Computed values

Ti2TaAl2C2 in R-3m was studied in r²SCAN, where its E_f equals -0.67 eV atom⁻¹.

PdCu₃Zn₂ in C2 (spin polarization neglected) was studied in r²SCAN, where its E_f equals -0.21 eV atom⁻¹.